1. Co6HfZr2Si6 (Fmmm): SevenNet-0 (machine-learned potential) E_f -0.82 eV atom⁻¹
2. AuAg3 (C2/m): SOGGA (remark: doubtful: it includes the strain energy of another functional's geometry) E_f -0.02 eV atom⁻¹
3. Ti3VAl2N2 (P3m1): PBEsol E_f -1.19 eV atom⁻¹
4. Ca2ZnGa6 (C2/m): HSE06 (remark: doubtful: it includes the strain energy of another functional's geometry) E_f -0.32 eV atom⁻¹
5. stannite Zn2CuGaSe4: HSE06 E_f -0.75 eV atom⁻¹
6. SrGe2O5 (P-1): LDA E_f -2.48 eV atom⁻¹
7. Cs2NaLaBr5Cl (I4mm): PBEsol E_f -2.02 eV atom⁻¹
8. SbVS4 (C2/m), sheet, 1L: r2SCAN+D3(BJ) E_f -0.63 eV atom⁻¹
9. Co3PtAl4 (Im-3m): r²SCAN E_f -0.67 eV atom⁻¹
10. Ba4MnCuSi6 (Fmm2): PBEsol (remark: not the ground state) E_f -0.37 eV atom⁻¹
11. BaPtO3 (C2/m): MACE-MPA-0+D3(BJ) (machine-learned potential) E_f -1.67 eV atom⁻¹
12. MgBe2Se3 (Cc): revTPSS (remark: doubtful: it includes the strain energy of another functional's geometry) E_f -0.95 eV atom⁻¹
13. Ta2NbAg6 (R-3m): PET-OMat-S (machine-learned potential) E_f 0.32 eV atom⁻¹
14. TaPd2Zn (P4/mmm): HSE06 (remark: doubtful: it includes the strain energy of another functional's geometry) E_f -0.55 eV atom⁻¹
15. BaSr3Ir4 (Pm): PBEsol E_f -0.16 eV atom⁻¹
16. SrMnNiAs2 (I-4m2): LDA (remark: doubtful: it includes the strain energy of another functional's geometry) E_f -0.61 eV atom⁻¹